Computed values

We ran DFT (r2SCAN) on Ca3Cu4Zn4 (I-43m, cubic) and found that its calculated E_g is 0.00 eV.